{"compound": "BaNbS3", "space_group": "P63/mmc", "method": "r2SCAN+SOC", "remark": "doubtful", "density of states within about 0.4 eV of the Fermi level [states/eV per atom]": 0.247}
{"compound": "AlCu2Ag2", "space_group": "I4mm", "method": "PBEsol", "lattice constant a [Å]": 2.982, "lattice constant c [Å]": 15.89}
{"compound": "SnSiO4", "space_group": "Cmmm", "system": "neutral Sn vacancy, under +2% of biaxial strain in the (001) plane ({001} on the underlying tetragonal axes), 24-atom cell, from the pure elements", "method": "SevenNet-l3i5 (machine-learned potential)", "formation energy [eV]": 8.07}
{"compound": "PtTi7Si8", "space_group": "Pm", "system": "arsenic-on-silicon substitution (site 1 of 8), 1 in 16", "method": "r2SCAN", "remark": "doubtful: it includes the strain energy of another functional's geometry", "substitution energy [eV]": 0.44}
{"compound": "LiCuClBr", "space_group": "P3m1", "method": "PBE", "calculated band gap [eV]": 1.39}
{"compound": "iron (Fe)", "system": "(0001) thin film, about 10 Å thick, with Ni for the outermost Fe", "method": "r2SCAN", "remark": "doubtful", "work function [eV]": 4.80}
{"compound": "Al2GeI2", "system": "Sb substituting for Ge in a sheet, 1 in 7", "method": "rVV10", "density of states within about 0.4 eV of the Fermi level [states/eV per atom]": 0.242}
{"compound": "In2Ag9Au", "space_group": "Cmmm", "method": "rSCAN", "remark": "doubtful: it includes the strain energy of another functional's geometry", "formation energy [eV per atom]": -0.05}
{"compound": "PbO", "system": "Al substituting for Pb in a sheet, 25% Al", "method": "PBEsol", "remark": "doubtful", "electron affinity [eV]": 2.15}
{"compound": "MoCrCN", "space_group": "P-6m2", "system": "(11-20) slab, 5.5 Å film", "method": "PET-OMat-S (machine-learned potential)", "surface energy [J/m²]": 2.51}
{"compound": "OsMo", "space_group": "P-6m2", "system": "(11-20) slab, 8.3 Å film", "method": "PBE", "density of states within about 0.2 eV of the Fermi level [states/eV per atom]": 0.822}
{"compound": "omega-titanium", "method": "PBE", "lattice constant a [Å]": 4.580, "lattice constant c [Å]": 2.832, "density [g/cm³]": 4.636, "mean distance to the nearest neighbour [Å]": 2.707, "shortest distance between two atoms [Å]": 2.644, "expt.": "a = 4.625, c = 2.813 Å (ω, hexagonal, 298 K); Ti (phase not stated): density 4510 kg/m³ (100 K)"}